When the (011) surface of Rb4Pd2PoSe2S in Pmm2 is calculated with r2SCAN+rVV10 (remark: may be polar), the surface energy is 0.48 J/m². When a (110) slab of cubic MnFe intermetallic in #221 is calculated with r²SCAN, the surface energy is 2.10 J/m². We ran r²SCAN on a (110) slab of orthorhombic lithium palladium hydride (LiPd₃H₄) in #55 and found that its surface energy is 0.81 J/m². We ran r2SCAN+rVV10 on the (10-2) surface of WMoSe2S2 in Pm (remark: may be polar) and found that its surface energy is 1.02 J/m². When orthorhombic CdSbAs (110) in #33 is calculated with r²SCAN, the surface energy is 0.35 J/m². We ran r2SCAN+rVV10 on the (103) surface of SnTe3 in P4/mmm and found that its surface energy is 0.33 J/m². We ran GGA-PBEsol on a (112̄0) slab of hexagonal iridium antimonide (Ir₂Sb₃) in #194 and found that its surface energy is 0.81 J/m². When a (301) slab of monoclinic Rb₂GaAlSn₄ intermetallic in #4 is calculated with r²SCAN, the surface energy is 0.43 J/m². When a (010) slab of orthorhombic scandium hafnium tantalum oxide (ScHf₂TaO₈) in #71 is calculated with r²SCAN, the surface energy is 1.02 J/m². We ran GGA-PBEsol on the (111) surface of LiSrO in P4/nmm and found that its surface energy is 0.51 J/m². We ran r²SCAN on a (21̄1̄1) slab of trigonal Ag₂Al₇ intermetallic in #162 and found that its surface energy is 0.80 J/m². We ran r2SCAN+rVV10 on the (001) surface of CsAlSb4 in Pnma and found that its surface energy is 0.55 J/m². When the (310) surface of xenotime YPO4 in I41/amd is calculated with r²SCAN, the surface energy is 0.94 J/m². When the (100) surface of LiScO2 in I41/amd is calculated with r²SCAN, the surface energy is 1.05 J/m². We ran r²SCAN on the (01-18) surface of Sc2GaS4 in R-3m (remark: may be polar) and found that its surface energy is 0.43 J/m². When a (120) slab of tetragonal praseodymium ruthenium boride (PrRu₄B₄) in #86 is calculated with r²SCAN, the surface energy is 2.28 J/m².